Calculated properties

## C10H8BrN3O2 (P21/m, monoclinic)
B1WC results
calculated energy band gap: 3.4 eV

## In3Ni4MgCa2 (P-4m2, tetragonal)
r2SCAN-L results
calculated energy band gap: 0.0 eV

## InCuPdTa (F-43m, cubic)
vdW-DF-cx results
calculated energy band gap: 0.0 eV

## Ag2LaNaCl6 (R3, rhombohedral), at 6 GPa
DD-RSH-CAM results
calculated energy band gap: 5.7 eV